formula, symmetry, case, theory, remark, result
Sn2SiGeO8, "Immm, orthorhombic", -, DFT (LDA), -, calculated Eg 1.03 eV
ordered Hf0.5Zr0.5O2, "P-4m2, tetragonal", +4.5% shear deformation between [001] and [110], DFT (PBE), without LO-TO splitting, highest-frequency Γ mode without LO–TO splitting 639 cm^-1
Sr2LaRuO6, "R-3, rhombohedral", -, HSE06@PBE, -, calculated Eg 2.32 eV
ordered Sn0.5Ge0.5O2, "Cmmm, orthorhombic", -, rigid-ion Morse (force field), without LO-TO splitting, highest-frequency Γ mode without LO–TO splitting 917 cm^-1
NiPd3Ge4, "Pm, monoclinic", -, DFT (PBE), -, mean atomic volume 16.1 A^3/atom
MnFe2CoGe2, "P3m1, trigonal", -, DFT (PBEsol), -, mean atomic volume 11.3 A^3/atom
Hf2ZrSe6, "P-3m1, trigonal", -, DFT (PBE), -, density 7.216 g/cm^3; mean nearest-neighbour (NN) spacing 2.810 Å; a 4.479 Å; c lattice constant 12.21 Å; mean bond length between the Se site and its 4 nearest neighbours 2.850 Å
KLaNb2O6, "P4/mmm, tetragonal", -, DFT (PBE), -, density of states within about 0.2 eV of the Fermi energy 0.297 states/eV per atom